DFT results

hexagonal cesium magnesium trichloride (11-20) surface, 7.4 Å slab
functional: DFT-PBE
surface energy per unit area: 0.13 J m⁻²

Pb3SSe2 (1 0 0) surface (Immm, #71), 6.4 Å slab
functional: DFT-PBEsol
surface energy per unit area: 0.62 J m⁻²

Nb2AsP (0 1 0) surface (Imm2, #44), 3.4 Å slab
functional: DFT-PBE
surface energy per unit area: 1.79 J m⁻²

GaAl4P5 (1 0 0) surface (I-4, #82), 8.7 Å slab
functional: DFT-PBE
surface energy per unit area: 1.43 J m⁻²

L12 TaCo3 (Pm-3m), (111) surface, 8.3 Å film
functional: WC
remark: doubtful: it includes the strain energy of another functional's geometry
surface energy per unit area: 3.31 J m⁻²

α-magnesium bismuthide (11-20) surface, 7.1 Å slab
functional: PET-OMat-S (machine-learned potential)
surface energy per unit area: 0.44 J m⁻²

Sb2InP3 (11-20) surface (P-6m2, #187), 4.7 Å slab
functional: MACE-MPA-0 (machine-learned potential)
surface energy per unit area: 0.15 J m⁻²

FeB-type zirconium monogermanide (1 0 0) surface, 10.6 Å slab
functional: DFT-PBE
surface energy per unit area: 2.00 J m⁻²

Ge2BiSbTe5 (0 1 0) surface (Cm, #8), 12.3 Å slab
functional: DFT-PBE
surface energy per unit area: 0.10 J m⁻²

cubic scandium mononitride (1 1 0) surface, 4.7 Å slab
functional: revPBE
remark: doubtful: it includes the strain energy of another functional's geometry
surface energy per unit area: 2.96 J m⁻²

zinc blende ZnSe (1 1 0) surface, 15.9 Å slab
functional: DFT-PBEsol
surface energy per unit area: 0.41 J m⁻²
lab value: surface energy = 0.6 J/m² ((110) face, fracture energy, fracture experiments)

InAlO3 (10-10) surface (P6_3/mmc, #194), 5.6 Å slab
functional: DFT-r2SCAN
surface energy per unit area: 1.02 J m⁻²

CoNi2Si6 (1 0 0) surface (Immm, #71), 3.8 Å slab
functional: PW91
remark: doubtful: it includes the strain energy of another functional's geometry
surface energy per unit area: 1.40 J m⁻²

ScIn3C3 (11-20) surface (P-6m2, #187), 9.5 Å slab
functional: DFT-r2SCAN
surface energy per unit area: 0.29 J m⁻²

PdCo2 (P63/mmc), (10-10) surface, 14.5 Å film
functional: PET-OMat-S (machine-learned potential)
surface energy per unit area: 1.91 J m⁻²

Al2PAs (11-20) surface (R3m, #160), 17.7 Å slab
functional: SevenNet-l3i5 (machine-learned potential)
surface energy per unit area: 0.75 J m⁻²